DFT results

alpha-germanium telluride (R3m, rhombohedral), bismuth at the tellurium position, biaxial ε∥ = +1% on (0001), doping level 1/16 by PET-MAD-S 1.6 (machine-learned potential) => substitution energy E_sub 0.89 eV
ZrTe5 (Cmcm), Mo substituting for Zr, 1 in 6 by rev-vdW-DF2 => substitution energy E_sub 3.16 eV
YScSiO5 (C2, monoclinic), chlorine at the oxygen position (site 3 of 10), 1 in every 20 substituted by SevenNet-0 (machine-learned potential) => substitution energy E_sub 4.19 eV
TaS2, Cl substituting for S in a sheet, 1 in 24 by PET-OMAD-S (machine-learned potential) => substitution energy E_sub -0.35 eV
Ga2AlSb3 (P3m1), Be substituting for Al, 1 in 4 by SevenNet-l3i5 (machine-learned potential) => substitution energy E_sub 0.52 eV
CGeSi6 (P3m1, trigonal), arsenic at the germanium position, 1 in every 4 substituted by SevenNet-l3i5 (machine-learned potential) => substitution energy E_sub 0.06 eV
TlGaSSe (P-6m2, hexagonal), arsenic at the sulfur position, 1 in every 8 substituted by rVV10 => substitution energy E_sub 1.22 eV
Ta2VB6 (R-3m, rhombohedral), iron at the vanadium position, 1 in every 4 substituted by PET-OMat-S (machine-learned potential) => substitution energy E_sub 2.02 eV